Simulation summary

CrRbF4 (P4/mmm, no. 123) by r²SCAN+U => density 3.77 g/cc, energy above the convex hull of competing phases 17 meV atom⁻¹
Li9MoTc7O32 (Amm2) by r2SCAN meta-GGA => density 3.55 g/cc, energy above the convex hull of competing phases 18 meV atom⁻¹, cohesive energy of the solid 5.00 eV per atom
Hf2FeNi (Fm-3m), no spin by r2SCAN meta-GGA => density 12.63 g/cc, cohesive energy of the solid 5.73 eV per atom, electronic density of states at the Fermi level N(E_F) 0.71 per eV per atom
ilmenite-type nickel titanate by r2SCAN meta-GGA => density 5.13 g/cc, energy above the convex hull of competing phases -13 meV atom⁻¹, cohesive energy of the solid 6.05 eV per atom; vs expt.: density = 5 g/cm³ (hexagonal, 298 K)
alpha-ThSi2-type lanthanum digermanide by r2SCAN meta-GGA => density 6.52 g/cc, energy above the convex hull of competing phases 13 meV atom⁻¹, cohesive energy of the solid 4.64 eV per atom, electronic density of states at the Fermi level N(E_F) 0.39 per eV per atom; vs expt.: density = 7.059 g/cm³ (α-ThSi2 type, pycnometric)
lithium cyanamide (Li2CN2) (I4/mmm, no. 139) by r²SCAN+rVV10 => density 1.56 g/cc, cohesive energy of the solid 4.89 eV per atom; vs expt.: density = 1.51 g/cm³ (tetragonal)
Mn4O3 (P-42m, no. 111) by r2SCAN meta-GGA => density 4.94 g/cc, cohesive energy of the solid 4.65 eV per atom
IrSc2O6 (P42/mnm, no. 136) by r2SCAN meta-GGA => density 5.98 g/cc, cohesive energy of the solid 6.00 eV per atom
Y3Li3P4 (R-3m, no. 166) by r2SCAN meta-GGA => density 3.63 g/cc, energy above the convex hull of competing phases 2 meV atom⁻¹, cohesive energy of the solid 4.51 eV per atom, electronic density of states at the Fermi level N(E_F) 0.03 per eV per atom
Ag3Sb (Pm-3m, no. 221) by r2SCAN meta-GGA => density 9.58 g/cc, energy above the convex hull of competing phases 51 meV atom⁻¹, cohesive energy of the solid 2.74 eV per atom, electronic density of states at the Fermi level N(E_F) 0.28 per eV per atom; vs expt.: Ag3Sb (dyscrasite): density = 9.74 g/cm³
WBrCl2 (C2/m, no. 12) by r²SCAN+U+rVV10 => density 5.40 g/cc, energy above the convex hull of competing phases -6 meV atom⁻¹
Ag2HgSnSe4 (Pmn21) by GGA-PBE => density 6.07 g/cc, energy above the convex hull of competing phases -9 meV atom⁻¹, cohesive energy of the solid 2.60 eV per atom, electronic density of states at the Fermi level N(E_F) 0.01 per eV per atom; vs expt.: density = 6.523 g/cm³ (orthorhombic, calculated from X-ray data)